DFT results

At the HISS level, a (1 0 1) slab of BaAl2Te4 [P4/nbm] (13.1 Å slab) (remark: doubtful: it includes the strain energy of another functional's geometry) shows an E_surf of 0.47 J m⁻².
At the DFT-HSE06 level, a (0 1 0) slab of Mn2GeO4 (manganese orthogermanate) [Pbam] (13.9 Å slab) (remark: not the ground state) shows a computed bandgap of 1.92 eV.
At the DFT-PBEsol level, Sc4GaAlN2 [P-6m2] shows an E_form of -1.26 eV atom⁻¹.
According to DFT-PBEsol, Hf3MoFe8 [Cm] has a lattice parameter a of 8.329 Å, a lattice parameter b of 4.809 Å and a c of 8.342 Å.
At the PBEsol+D3 level, an atomically thin sheet of InAlCl6 [C2] (4 layers thick) shows an electron affinity (EA) of 3.91 eV.
At the DFT-PBEsol level, a (1 0 0) slab of AgCd2AlS4 [I-42m] (5.7 Å slab) shows an E_surf of 0.68 J m⁻².
At the optB88-vdW level, In2Ag2Au2BiSb [Amm2] (remark: doubtful: it includes the strain energy of another functional's geometry) shows an E_form of 0.03 eV atom⁻¹.
According to DFT (LDA), Hf2InAl [P4/mmm] has a density of states within about 0.4 eV of the Fermi energy of 0.664 states/eV per atom.
At the DFT-HSE06 level, a (1 0 0) slab of Ca2ScCu9 [C2/m] (12.2 Å slab) shows a computed bandgap of 0.00 eV.
At the r²SCAN-L level, a (0 0 1) slab of CaPd4Ge2 [P4_2/mnm] (7.7 Å slab) shows a density of states within about 0.2 eV of the Fermi energy of 0.468 states/eV per atom.
According to DFT (LDA), a Cd dopant on a Zn site in Sc4AgZn [P4/mmm] (1/4 substitution) (remark: doubtful: it includes the strain energy of another functional's geometry) has a substitution energy E_sub of 0.25 eV.
At the r²SCAN+SOC level, a neutral Y vacancy in Y2SiS [I41/amd] (32-atom cell) shows a density of states within about 0.4 eV of the Fermi energy of 0.379 states/eV per atom.
At the HSE06+D3 level, an atomically thin sheet of ZrICl [C2/m] (2 layers thick) shows a computed minimum direct band gap of 1.212 eV.
According to DFT-r2SCAN, a (0 1 0) slab of BaTeI [Immm] (13.0 Å slab) has an E_surf of 0.13 J m⁻².
According to DFT-HSE06, a Te dopant on a S site (site 3 of 3) in CaPS3 [P2_1/c] (1/24 substitution) has a computed widest DOS gap near the Fermi level EF of 3.550 eV and a computed highest occupied to lowest unoccupied eigenvalue gap of 3.550 eV.
At the r²SCAN+rVV10 level, an atomically thin sheet of H2CoO2 [P-3m1] (2 layers thick) shows a net spin moment of 0.60 μB/atom.
According to DFT-r2SCAN, Ta8W [I4/mmm] has a lattice parameter a of 9.880 Å, a c of 3.278 Å, a ρ of 16.93 g cm⁻³, an average nearest-neighbor distance ⟨dNN⟩ of 2.819 Å and a shortest interatomic distance of 2.807 Å.
According to GAM, a (1 1 0) slab of Nb2VMo [Fm-3m] (4.5 Å slab) has a density of states within about 0.2 eV of the Fermi energy of 1.766 states/eV per atom.
At the DFT-r2SCAN level, a (1 0 0) slab of In2Ga3As2Sb3 [Imm2] (8.6 Å slab) shows an electron affinity (EA) of 4.08 eV.
At the DFT-r2SCAN level, a Fe dopant on a Cu site in ZrCuSiP [P4/nmm] (1/8 substitution) shows a spin polarization P close to the Fermi level of -24.24 %, a total spin moment per cell of 2.502 μB and a maximum local spin moment of 2.380 μB.
According to DFT-r2SCAN, the (100) surface of HfMn2P2 [I4/mmm] (3.8 Å film) has an average nearest-neighbor distance ⟨dNN⟩ of 2.439 Å, a film thickness (nucleus to nucleus) of 3.094 Å and a shortest interatomic distance of 2.385 Å.
At the DFT-HSE06 level, Mg5Pt3 [I4/mcm] (remark: doubtful: it includes the strain energy of another functional's geometry) shows an E_form of -0.78 eV atom⁻¹.
According to v2-sregTM, Ru2Al3 [I4/mmm] has a density of states within about 0.4 eV of the Fermi energy of 0.315 states/eV per atom.
At the DFT-r2SCAN level, a Sn dopant on an Al site (site 1 of 6) in RhCu3Al6 [P3m1] (1/18 substitution) shows a lattice parameter a of 4.163 Å, a c of 10.03 Å, an avg. dopant–NN distance (11 neighbors) of 2.862 Å and a ΔV_atom/V_atom of 1.743 %.